With r2SCAN, we obtain for B4IrNb3 (P-6m2) a volume of 11 Å³ per atom.
Calculations on interstitial Ag in Mg2SnSe4 (P2/m) with r²SCAN+rVV10 (remark: in a cell of 49 atoms) yield a volume that one added Ag atom takes up of 8.5 Å³.
Calculations on MoO6Sc2 (P42/mnm) with r2SCAN yield an energy of formation of -3.1 eV per atom.
With HSE06 with spin-orbit coupling, we obtain for anti-Ruddlesden–Popper Bi2Ca4O an excess of the least direct gap over the band gap by HSE06 with spin-orbit coupling of 0.33 eV and a narrowing of HSE06's band gap by spin-orbit coupling of 0.56 eV.
With r²SCAN+U, we obtain for SrLaScTiO6 (Pc) a net moment of 0.0 μB per atom.
With r2SCAN, we obtain for K2NiSe4Sn (I4/mcm) an energy of formation of -0.8 eV per atom.
With HSE06, we obtain for CaB2C2 (Pbam) an energy of formation of -0.3 eV per atom.
Calculations on RhTl (P6/mmm) with r²SCAN+rVV10 yield a largest atomic moment of 0.33 μB, a magnetisation of 0.00 T, a size of the spin polarisation at Fermi level of 0.00 % and a lead of parallel spins over the best other order of -7 meV per magnetic atom.